(110) surface of molybdenum with a 2×1 superstructure of oxygen in threefold hollows at half-monolayer coverage, surface Mo atom (bonded to H, O and 10 Mo; 1.2 Å below the adsorbate-free surface's top heavy atom; one of 2 alike) beside reacted AsH3 (split into AsH (on Mo) and 2 × H (on Mo)), θ = 0.89 nm⁻² / r2SCAN ΔSCF on r2SCAN+rVV10 geometries (remark: its lab check passed, but had no case like this; other products may be lower) / BE(Mo 3d5/2) relative to the Fermi edge with single-line experimental calibration 228.05 eV / Mo 3d5/2 binding energy shift relative to the substrate peak 0.16 eV / initial-state term of ΔEB(Mo 3d5/2) relative to the substrate line 0.25 eV / final-state term of ΔEB(Mo 3d5/2) relative to the substrate peak -0.09 eV